r2SCAN with independent particles and HSE06's gap run on tetragonal LaAcTc₂O₁₀ (P4̄m2, #115) finished: Abbe coefficient = 9.0, variation of the optical absorption onset with polarisation = 0.01 eV, independent-particle electronic dielectric constant = 4.36, maximum theoretical power conversion efficiency (PCE) of a solar absorber layer 500 nm thick = 3.3 %, optical absorption coefficient α at 589 nm = 0.00 per μm
r2SCAN with independent particles and HSE06's gap run on cubic francium hydride (Pm3̄m, #221) finished: Abbe coefficient = 13.3, variation of the optical absorption onset with polarisation = 0.00 eV, independent-particle electronic dielectric constant = 3.50, maximum theoretical power conversion efficiency (PCE) of a solar absorber layer 500 nm thick = 2.5 %, optical absorption coefficient α at 589 nm = 0.00 per μm
r2SCAN with independent particles and HSE06's gap run on tetragonal rubidium niobate (P4mm, #99) finished: Abbe coefficient = 19.2, variation of the optical absorption onset with polarisation = 1.30 eV, independent-particle electronic dielectric constant = 4.72, maximum theoretical power conversion efficiency (PCE) of a solar absorber layer 500 nm thick = 0.3 %, optical absorption coefficient α at 589 nm = 0.00 per μm
r2SCAN+rVV10 with independent particles and HSE06's gap run on KB3S5 (P1) finished: Abbe coefficient = 17.2
r2SCAN with independent particles and HSE06's gap run on cubic Ba₂ZrTeO₆ (Fm3̄m, #225) finished: Abbe coefficient = 12.9, variation of the optical absorption onset with polarisation = 0.00 eV, independent-particle electronic dielectric constant = 5.16, maximum theoretical power conversion efficiency (PCE) of a solar absorber layer 500 nm thick = 3.0 %, optical absorption coefficient α at 589 nm = 0.00 per μm
r2SCAN with independent particles and G0W0's gap run on cubic lithium auride (F4̄3m, #216) finished: Abbe coefficient = 8.3, variation of the optical absorption onset with polarisation = 0.00 eV, independent-particle electronic dielectric constant = 5.87, maximum theoretical power conversion efficiency (PCE) of a solar absorber layer 500 nm thick = 1.2 %, optical absorption coefficient α at 589 nm = 0.00 per μm
r2SCAN with independent particles and HSE06's gap run on Tl4CdNb2O8 (P-4) finished: Abbe coefficient = 13.7, variation of the optical absorption onset with polarisation = 0.83 eV, independent-particle electronic dielectric constant = 3.75, maximum theoretical power conversion efficiency (PCE) of a solar absorber layer 500 nm thick = 4.5 %, optical absorption coefficient α at 589 nm = 0.00 per μm
r2SCAN with independent particles and HSE06's gap run on orthorhombic gallium monoxide (Pbca, #61) finished: Abbe coefficient = 18.0, variation of the optical absorption onset with polarisation = 1.40 eV, independent-particle electronic dielectric constant = 3.95, maximum theoretical power conversion efficiency (PCE) of a solar absorber layer 500 nm thick = 3.1 %, optical absorption coefficient α at 589 nm = 0.00 per μm
r2SCAN with independent particles and HSE06's gap run on monoclinic mercurous tungstate (C2/c, #15) finished: Abbe coefficient = 11.5, variation of the optical absorption onset with polarisation = 0.34 eV, independent-particle electronic dielectric constant = 5.42, maximum theoretical power conversion efficiency (PCE) of a solar absorber layer 500 nm thick = 2.9 %, optical absorption coefficient α at 589 nm = 0.00 per μm
r2SCAN with independent particles and HSE06's gap run on monoclinic YGeSiH₄BrF₂ (P2/m, #10) finished: Abbe coefficient = 12.9, variation of the optical absorption onset with polarisation = 1.64 eV, independent-particle electronic dielectric constant = 3.35, maximum theoretical power conversion efficiency (PCE) of a solar absorber layer 500 nm thick = 1.4 %, optical absorption coefficient α at 589 nm = 0.00 per μm
r2SCAN with independent particles and HSE06's gap run on orthorhombic TlYSiO₄ (Pnma, #62) finished: Abbe coefficient = 20.0, variation of the optical absorption onset with polarisation = 0.25 eV, independent-particle electronic dielectric constant = 4.12, maximum theoretical power conversion efficiency (PCE) of a solar absorber layer 500 nm thick = 0.0 %, optical absorption coefficient α at 589 nm = 0.00 per μm
r2SCAN with independent particles and HSE06's gap run on α-mercurous molybdate finished: Abbe coefficient = 7.8, variation of the optical absorption onset with polarisation = 0.30 eV, independent-particle electronic dielectric constant = 6.09, maximum theoretical power conversion efficiency (PCE) of a solar absorber layer 500 nm thick = 6.9 %, optical absorption coefficient α at 589 nm = 0.00 per μm
r2SCAN with independent particles and HSE06's gap run on orthorhombic AgScHfO₄ (Pnma, #62) finished: Abbe coefficient = 34.3
r2SCAN+rVV10 with independent particles and HSE06's gap run on hexagonal DyHS (P6₃/mmc, #194) finished: Abbe coefficient = 13.7, variation of the optical absorption onset with polarisation = 1.16 eV, independent-particle electronic dielectric constant = 6.82, maximum theoretical power conversion efficiency (PCE) of a solar absorber layer 500 nm thick = 5.5 %, optical absorption coefficient α at 589 nm = 0.00 per μm